Simulation summary

At the r2SCAN meta-GGA level, CsKPtH2 [#160] shows a formation enthalpy of -0.4 eV per atom. According to DFT (PBEsol), BiAg2GaS4 [#82] (remark: without LO-TO splitting) has an ω_max(Γ) of 322 1/cm. At the DFT (PBEsol) level, ZrPd2Cu [#139] (remark: without LO-TO splitting) shows an ω_max(Γ) of 202 1/cm. According to DFT (PBEsol), In3GaSeS3 [Pm] (-1% biaxial strain in the (001) plane) (remark: doubtful: it relaxed to a cell whose proportions differ from the given one's by over 8%) has an E_strained − E_unstrained of 0.917 meV per atom and a mean in-plane stress (negative in compression) of -0.662 GPa.